* Bi2Br5Cl, sheet: PET-OMAD-S (machine-learned potential) (remark: doubtful: the cell and its end members may not have kept one structure) alloy formation energy referenced to the corresponding BiBr3 and BiCl3 sheets 0.409 meV per atom
* ordered BiBr1.5Cl1.5, 2D slab: r2SCAN (remark: doubtful: the cell and its end members may not have kept one structure) alloy formation energy referenced to the corresponding BiBr3 and BiCl3 sheets 0.839 meV per atom